DFT results

ZnMn6B6 (Cmmm, #65); GGA-PBEsol; formation energy -0.44 eV/atom
ReMo3Si8 (Pmn21, #31); r²SCAN; formation energy -0.43 eV/atom
Ca7ZnO8 (P4/mmm); HSEsol; formation energy -2.87 eV/atom
AlGaZn2Li2As4 (I-42m, #121); r²SCAN; formation energy -0.55 eV/atom
In10MgSe10S6 (P2/m, #10); r2SCAN+rVV10; formation energy -0.76 eV/atom
Al7Ga8Ag16LaSe32 (P-4, #81); HSEsol; formation energy -0.68 eV/atom
Ir7Ga8 (Pmmm); r²SCAN; formation energy -0.44 eV/atom
W3Pb4Sr11N12 (R3, #146); r2SCAN+rVV10; formation energy -0.92 eV/atom
ThMg26B54 (P6/mmm); r²SCAN; formation energy -0.18 eV/atom
SnTiZr19Sb12N3 (P312, #149); r²SCAN; formation energy -0.95 eV/atom
Nb8Sr3CsO16 (P21/m, #11); r²SCAN; formation energy -2.81 eV/atom
WNb5Sb2 (P42/nnm, #134); r²SCAN; formation energy -0.25 eV/atom
Al2BeB2 (Cmmm, #65); r²SCAN; formation energy 0.08 eV/atom
BaGe3 (I4/mmm); r2SCAN+rVV10; formation energy -0.37 eV/atom
Sc3Li2RbO6 (P-3m1, #164); r2SCAN+rVV10; formation energy -3.16 eV/atom
TaSc2C3 (P-3m1, #164); r²SCAN; formation energy -0.64 eV/atom
rutile SnO2 (P42/mnm); r²SCAN; formation energy -1.86 eV/atom [measured: formation enthalpy -138.8 kcal/mol (rutile)]
Ca3SrSe4 (P-3m1, #164); r2SCAN+rVV10; formation energy -2.26 eV/atom
Ir2MnY2 (Immm, #71); r²SCAN; formation energy -0.79 eV/atom
In8Ga3AlAs12 (I-4); HSEsol; formation energy -0.38 eV/atom
GaHg8Ge2AsTe16 (P-4, #81); r2SCAN+rVV10; formation energy -0.12 eV/atom
Mo2Te3 (P21/m); rev-vdW-DF2; formation energy -0.14 eV/atom
Cr2P4O13 (P21/c, #14); r2SCAN+U; formation energy -2.44 eV/atom
AgHg2AlO4 (P2/c); GGA-PBEsol; formation energy -1.06 eV/atom